First-principles data

Calculations on AlIrMn₂ [P4/mmm] with DFT-r2SCAN yield a density of 9.83 g/cm³, an energy above competing phases of 13 meV/atom, a cohesive energy of 4.83 eV/atom and a states at Fermi level of 0.48 per eV per atom.
Calculations on Fe₆H [P4/mmm] with DFT-r2SCAN yield a density of 7.69 g/cm³, an energy above competing phases of 24 meV/atom, a cohesive energy of 4.31 eV/atom and a states at Fermi level of 0.51 per eV per atom.
With r2SCAN+rVV10, we obtain for MgTe [I4̄3m] a density of 3.01 g/cm³, an energy above competing phases of 158 meV/atom and a cohesive energy of 3.03 eV/atom. Measurements on MgTe (phase not stated) find a cohesive energy of 2.86 eV per atom (heats of formation). Measurements on MgTe (β, wurtzite, P63mc) find a density of 3.81 g/cm³.
With DFT-r2SCAN, we obtain for Ta2MoN5 [Pnma] a density of 11.28 g/cm³, an energy above competing phases of 224 meV/atom, a cohesive energy of 6.48 eV/atom and a states at Fermi level of 0.22 per eV per atom.
Calculations on ZnNiO2 [Fd-3m] with r2SCAN+U yield a density of 6.86 g/cm³ and an energy above competing phases of 62 meV/atom.
Calculations on Cu₃YGe₂ [P4/nmm] with DFT-r2SCAN yield a density of 7.42 g/cm³, an energy above competing phases of 19 meV/atom, a cohesive energy of 4.37 eV/atom and a states at Fermi level of 0.23 per eV per atom.
With DFT-r2SCAN, we obtain for CaAs₂ [C2/m] a density of 4.17 g/cm³, a cohesive energy of 3.41 eV/atom and a states at Fermi level of 0.138 per eV per atom.
Calculations on BeFeSi [P4/nmm] with DFT-r2SCAN yield a density of 4.52 g/cm³, an energy above competing phases of 211 meV/atom, a cohesive energy of 4.44 eV/atom and a states at Fermi level of 0.26 per eV per atom. Experimentally, BeFeSi (Γ) has a density of 5.13 g/cm³.
Calculations on V₂NiO₅ [P1̄] with r2SCAN+U yield a density of 4.54 g/cm³ and an energy above competing phases of 24 meV/atom.
With r2SCAN+rVV10, we obtain for BiIn [Pnnm] a density of 7.52 g/cm³, an energy above competing phases of 36 meV/atom, a cohesive energy of 2.60 eV/atom and a states at Fermi level of 0.06 per eV per atom.
Calculations on HfGaBO₅ [P2₁/c] with DFT-r2SCAN yield a density of 6.70 g/cm³ and a cohesive energy of 6.53 eV/atom.
With DFT-r2SCAN, we obtain for AuNi₂Fe [Pmc2₁] a density of 12.12 g/cm³, an energy above competing phases of 47 meV/atom, a cohesive energy of 4.39 eV/atom and a states at Fermi level of 0.39 per eV per atom.
Calculations on Cr₂MnO₈ [P3̄] with r2SCAN+U+rVV10 yield a density of 3.36 g/cm³ and an energy above competing phases of 99 meV/atom.
With r2SCAN+rVV10, we obtain for PdC [P3̄] a density of 8.20 g/cm³, an energy above competing phases of 89 meV/atom, a cohesive energy of 5.99 eV/atom and a states at Fermi level of 0.66 per eV per atom.
With DFT-r2SCAN, we obtain for CuKCl₂F [P1̄] a density of 2.91 g/cm³ and a cohesive energy of 3.34 eV/atom.
Calculations on In₂PtNa [Fm3̄m] with r2SCAN+rVV10 yield a density of 9.87 g/cm³, a cohesive energy of 3.54 eV/atom and a states at Fermi level of 0.249 per eV per atom.
Calculations on MnCu2 [Pmma] with DFT-r2SCAN yield a density of 8.12 g/cm³, an energy above competing phases of 26 meV/atom, a cohesive energy of 3.71 eV/atom and a states at Fermi level of 0.30 per eV per atom.
With r2SCAN+U, we obtain for FeSbO₄ [Pnc2] a density of 6.13 g/cm³ and an energy above competing phases of 10 meV/atom. Experimentally, FeSbO4 (rutile, P42/mnm) has a density of 6 g/cm³ (powder).
With r2SCAN+rVV10, we obtain for AgCuSF6 [P1] a density of 4.39 g/cm³, an energy above competing phases of 25 meV/atom and a cohesive energy of 3.38 eV/atom.
With DFT-r2SCAN, we obtain for CaSO₄ [P6̄] a density of 3.09 g/cm³, an energy above competing phases of 523 meV/atom and a cohesive energy of 4.60 eV/atom. Experimentally, CaSO4 (Cmcm) has a cohesive energy of 4.9883 eV per atom (298 K, enthalpy of atomisation at 298.15 K). Experimentally, CaSO4 (anhydrite II, Cmcm) has a density of 2.95 g/cm³.
With DFT-r2SCAN, we obtain for BiIn3Te6 [P-1] a density of 5.67 g/cm³, an energy above competing phases of 9 meV/atom and a cohesive energy of 2.71 eV/atom.
With r2SCAN+rVV10, we obtain for WAsO4 [P21] a density of 6.25 g/cm³, an energy above competing phases of 34 meV/atom, a cohesive energy of 5.69 eV/atom and a states at Fermi level of 0.05 per eV per atom.
Calculations on NiAs-type VTe with r2SCAN+rVV10 yield a density of 6.58 g/cm³, an energy above competing phases of -61 meV/atom and a cohesive energy of 4.35 eV/atom.
Calculations on Ba₄As₂Te [I4̄2d] with r2SCAN+rVV10 yield a density of 5.35 g/cm³, an energy above competing phases of -43 meV/atom and a cohesive energy of 4.12 eV/atom.
With r2SCAN+rVV10, we obtain for In₂FeSe₄ [I4̄] a density of 5.29 g/cm³ and a cohesive energy of 3.57 eV/atom.
Calculations on Bi₅Sn₃Tb [P4/nmm] with r2SCAN+rVV10 yield a density of 9.23 g/cm³, an energy above competing phases of 118 meV/atom and a states at Fermi level of 0.45 per eV per atom.
With DFT-r2SCAN, we obtain for Rh₂V₃ [I4/mmm] a density of 8.70 g/cm³, an energy above competing phases of 87 meV/atom, a cohesive energy of 5.30 eV/atom and a states at Fermi level of 0.80 per eV per atom.
With r2SCAN+rVV10, we obtain for CrPdSe₃ [P1̄] a density of 6.59 g/cm³, an energy above competing phases of 32 meV/atom, a cohesive energy of 3.82 eV/atom and a states at Fermi level of 0.37 per eV per atom.
Calculations on HfPtTeSe₆ [P3̄m1] with r2SCAN+rVV10 yield a density of 7.36 g/cm³, an energy above competing phases of 22 meV/atom, a cohesive energy of 4.15 eV/atom and a states at Fermi level of 0.05 per eV per atom.
With DFT-r2SCAN, we obtain for Cu₅YO₄ [C2/c] a density of 5.96 g/cm³, an energy above competing phases of 33 meV/atom and a cohesive energy of 4.82 eV/atom.
With r2SCAN+rVV10, we obtain for ZrInTbS₅ [Pnma] a density of 4.53 g/cm³ and an energy above competing phases of 114 meV/atom.
Calculations on fcc Fe [Fm-3m] with DFT-r2SCAN yield a density of 7.64 g/cm³, an energy above competing phases of 102 meV/atom, a cohesive energy of 4.56 eV/atom and a states at Fermi level of 0.76 per eV per atom. Experimentally, it has a density of 7.65 g/cm³ (γ, fcc, high-temperature phase) and a cohesive energy of 95.2 kcal/mol (γ, standard sublimation enthalpy).